bixbyite In₂O₃ in Ia3̄, #206, Zr on the In site next to interstitial O, q = -1, 6-fold coordinated In site, host In–O bond lengths 2.13–2.23 Å / r²SCAN (remark: such values missed their lab check, which had only other elements) / initial-state In 3d binding-energy shift from the perfect crystal (mean over 2 atoms 2.8 Å from the defect's centre, the lower in value of 2 sorts there): -0.52 eV / initial-state In 3d binding-energy shift from the perfect crystal (one atom 2.8 Å from the defect's centre, the higher in value of 2 sorts there): -0.17 eV / initial-state In 3d binding-energy shift from the perfect crystal (one atom 3.5 Å from the defect's centre): -0.29 eV